Computed values

| Formula | Case | Theory | Remark | Gallium-71 quadrupolar coupling C_Q [MHz] |
|---|---|---|---|---|
| amorphous InGaZnO4 (cooled at 270 K/ps) | Ga atom (bonded to 4 O; 3.55 Å from the defect) at an O vacancy (charge 0; the missing O was bonded to 2 In and 1 Ga; nearest metals Ga at 1.6 Å, In at 1.7 Å, In at 2.5 Å, In at 3.5 Å and In at 3.5 Å) | LAK on r²SCAN geometries | such values missed their lab check; a learned potential made the glass | 18.3 |